Hf(NMe2)4 adsorbed on bare tetragonal W2N(001), of the β-Mo2N type, 0.68 intact molecules per nm² by vdW-DF2 (remark: the surface is metastable, as it has a lower form) => minimum N-W distance between adsorbate N and surface W 2.27 Å